Calculated properties

MoTa4NbC6 (P3m1) by DFT-r2SCAN => density of states within about 0.4 eV of the Fermi level 0.370 states/eV per atom